Calculations on an O atom (bonded to 1 In and 3 Zn; 2.70 Å from the defect) at an O vacancy holding one H (charge -1; as H on metal; the missing O was bonded to 2 Ga and 1 Zn; nearest metals Ga at 1.9 Å, Zn at 2.1 Å, Ga at 2.7 Å, Ga at 3.1 Å and Zn at 3.4 Å) in InGaZnO$_4$ (amorphous) with DFT (r2SCAN) (remark: not checked against measurements; a learned potential made the glass; it may ionize in a larger cell; metals trap two of the electrons, and in HSE06 such forms are almost never as stable as charge +1; without the cell's charged background, about 0.2 eV higher per unit of positive charge; with the core hole its sign may differ) yield an initial-state contribution to the O 1s binding energy shift from the average over O atoms in the defect-free film of 0.19 eV and an initial-state O 1s core-level shift (CLS) from the same atom's binding energy in the pristine structure of -0.14 eV.
With transition-state theory on optB88-vdW//r2SCAN+rVV10, we obtain for MoCl5 adsorbed on a full inhibitor layer of butylamine (bound by BuNH2 → C4H10N* + ½ H2; 5.9 per nm²) on bare Mo(110) (1.54 nm² cell, gas at 10 Pa) (remark: not checked against measurements; each molecule is taken to wait as the bound ion; it binds more strongly between the inhibitors; the adsorbed precursor is ionized, so this holds only at about one per cell; with estimated vibrations) a log10(θ) at adsorption-desorption equilibrium for the intact molecule, 400 °C, reactions ignored of -2.2.
With optB88-vdW//rev-vdW-DF2, we obtain for Ti(C6H6) adsorbed on N/Ti-terminated TiN(100) (remark: the same calculation in rev-vdW-DF2 missed its lab check) an E$_{form}$ (ref. Ti(s), CH$_4$(g), H$_2$(g)) of 5.98 eV.
Calculations on gaseous GeMe3(StBu) (name: (tert-butanethiolato)trimethylgermane) with ωB97X-D3(BJ) yield a net atomic charge of germanium in the Hirshfeld scheme of 0.37 e, a Hirshfeld charge per methyl ligand of -0.09 e and a Hirshfeld charge on the tert-butanethiolato ligand of -0.12 e.
Calculations on the gas-phase dissociative ionization e⁻ + Sr(allyl)2 → Sr(allyl) + allyl⁺ + 2 e⁻ with CCSD(T)//ωB97X-D3(BJ) (remark: not checked against measurements) yield a thermodynamic threshold energy at 0 K of 10.49 eV.
Calculations on BaPt4Ge12 in Im-3 (r2SCAN structure) with r2SCAN + Boltzmann transport with a constant mean free path (remark: this method missed its lab check) yield a 1/(e·abs(mean R$_H$)) at 295 K of 1.38 ×10²² cm⁻³ and a Hall-effect mobility at 295 K per nm of carrier mean free path of 2.33 cm²/Vs.
With HSE06 ΔSCF on r2SCAN geometries, we obtain for B on C's site next to P on Si's site in 4H-SiC in P63mc (4H polytype, charge 0, on the C site with 4 Si at 1.89 Å and the Si site with 4 C at 1.88 to 1.89 Å, atom: B with 1 P at 1.85 Å and 3 Si at 1.94 Å, part of the defect) (remark: such values missed their lab check, which had only other elements) a B 1s core-level binding energy shift relative to substitutional B on the Si site in charge state -1 of -2.83 eV.
With rev-vdW-DF2, we obtain for the band of the bend of H bonded to two Si (the lower in wavenumber of 2 such; one mode per cell) at the reacting site after the step Cl* + H* → HCl(g) (with both atoms from the first of two neighbouring top atoms that aren't dimerised (SiH-Cl and SiH-H); each site atom also has an outer H) on otherwise H-covered Ge(001)-2×1, with its top layer of Si (computational cell 2.6 nm² in area) (remark: the product may have lower forms) a ν̃_harm of 535 1/cm.